Crystal; Symmetry; Case; Method; Result
half-Heusler RhZrSb; -; -; r2SCAN; mass-specific isochoric heat capacity at 298 K 0.224 J/(g K)
InAs3O9; Cc, #9; -; r2SCAN; single-crystal elastic constant C46 0.3 GPa
Sn2ZnY; P4/nmm, #129; -; PBEsol + spin-orbit coupling; "relative increase in electrical resistivity with temperature at 300 K 0.34 % per K; 77 K resistivity 6.9 micro-ohm cm; ρ_wire (8 nm, 300 K, best of three axes) 47 micro-ohm cm; electronic mean free path λ at T = 300 K weighted by contribution to the current 5.4 nm; Drude momentum relaxation time at 300 K 6.3 fs; electronic contribution to the thermal conductivity at 300 K (Wiedemann–Franz law) 23 W m⁻¹ K⁻¹"
Ba3Nb2O2(PO4)4; P-1; at 300 K; r2SCAN; "100 × F_cubic/F_harmonic at classical thermal displacements 14; % of heat-carrying phonon scattering from 4ph processes 22; wave-like tunneling share of κL in percent 41"